When niobium vanadium oxide (NbVO5) in P4/nmm, #129 is calculated with DFT (r2SCAN) (remark: has imaginary modes), the frequency of the most unstable phonon mode is -45 1/cm, the maximum phonon wavenumber is 1037 1/cm and the maximum longitudinal phonon frequency at the Gamma point is 1033 1/cm.

We ran DFT (r2SCAN) on calcium zinc oxide (Ca3ZnO4) in P4/mmm, #123 (remark: has imaginary modes) and found that its frequency of the most unstable phonon mode is -170 1/cm, its maximum phonon wavenumber is 667 1/cm and its maximum longitudinal phonon frequency at the Gamma point is 667 1/cm.

When hafnium vanadium oxide (HfV2O6) in Cm, #8 is calculated with r2SCAN+U (remark: has imaginary modes), the frequency of the most unstable phonon mode is -59 1/cm, the maximum phonon wavenumber is 901 1/cm and the maximum longitudinal phonon frequency at the Gamma point is 886 1/cm.

We ran DFT (r2SCAN) on Na2ZnAlF7 weberite (remark: has imaginary modes) and found that its frequency of the most unstable phonon mode is -24 1/cm, its maximum phonon wavenumber is 711 1/cm and its maximum longitudinal phonon frequency at the Gamma point is 711 1/cm.